First-principles data

* CaIn2ZrO6 (R3): r2SCAN+SOC valence spin splitting 9 meV, conduction spin splitting 0.00 meV